Computed values

According to DFT-r2SCAN, a sheet of MoSSe (-2% biaxial strain in its plane) has a mean distance to the nearest neighbour of 2.432 Å, a height between the outermost atoms of 3.398 Å, a shortest distance from Se to its first shell of neighbours of 2.514 Å and a longest distance from Se to its first shell of neighbours of 2.520 Å. At the DFT-PBEsol level, SiO₂ (silicon dioxide) (Fddd, orthorhombic) (uniaxial ε_[100] = +1%, ε⊥ = 0) shows a mean distance to the nearest neighbour of 1.619 Å, a shortest distance from O to its first shell of neighbours of 1.614 Å and a longest distance from O to its first shell of neighbours of 1.630 Å. According to DFT-PBE, Al₈P₇As (Pmm2, orthorhombic) (uniaxial ε_[010] = +2%, ε⊥ = 0) has a mean distance to the nearest neighbour of 2.402 Å, a shortest distance from P to its first shell of neighbours of 2.392 Å and a longest distance from P to its first shell of neighbours of 2.420 Å. At the DFT-PBEsol level, a sheet of GeC (+1.6% uniaxial strain along a shortest lattice vector, other dimensions held) shows a mean distance to the nearest neighbour of 1.877 Å, a height between the outermost atoms of 0.000 Å, a shortest distance from Ge to its first shell of neighbours of 1.877 Å and a longest distance from Ge to its first shell of neighbours of 1.885 Å. At the DFT-PBE level, MoGe (P2₁3, cubic) (with the lattice vectors of RuGe) shows a mean distance to the nearest neighbour of 2.468 Å and a mean distance from the Mo site to its 13 nearest neighbours of 2.800 Å. According to PBE+D3(BJ), ScTaSb2Cl2 (P2/m) (on the lattice of ScTaAs2Cl2) has a mean distance to the nearest neighbour of 2.583 Å and a mean distance from the Sb site to its 6 nearest neighbours of 2.892 Å. According to DFT-PBE, HfWTi₂C₄ (C2/m, monoclinic) (+3.6% shear deformation between [100] and [010]) has a mean distance to the nearest neighbour of 2.162 Å, a shortest distance from W to its first shell of neighbours of 2.171 Å and a longest distance from W to its first shell of neighbours of 2.233 Å. At the DFT-PBE level, TaVO₅ (I4mm, tetragonal) (with the lattice vectors of TaNbO₅) shows a mean distance to the nearest neighbour of 1.880 Å and a mean distance from the V site to its 5 nearest neighbours of 1.872 Å. At the DFT-PBEsol level, In₂GeSiO₇ (Cm, monoclinic) (+2.4% equibiaxial strain in (001), other strain components zero) shows a mean distance to the nearest neighbour of 1.781 Å, a shortest distance from O to its first shell of neighbours of 1.625 Å and a longest distance from O to its first shell of neighbours of 1.773 Å. According to PBE+D3(BJ), Ta2WMoS8 (Cm) (+3% shear strain between [010] and [100]) has a mean distance to the nearest neighbour of 2.419 Å, a shortest distance from W to its first shell of neighbours of 2.416 Å and a longest distance from W to its first shell of neighbours of 2.424 Å. According to PBE+D3(BJ), HfS₂ (hafnium disulphide) (P3̄m1, trigonal) (with the lattice vectors of HfSe₂) has a mean distance to the nearest neighbour of 2.566 Å and a mean distance from the S site to its 3 nearest neighbours of 2.566 Å. At the PBE+D3(BJ) level, CdZnAsBr (R3m, rhombohedral) (with the lattice vectors of CdZnAsI) shows a mean distance to the nearest neighbour of 2.528 Å and a mean distance from the Br site to its 3 nearest neighbours of 2.811 Å.